Q: What does r2SCAN+rVV10 give for AcS [P63/mmc]?
A: The formation energy is -2.30 eV/atom.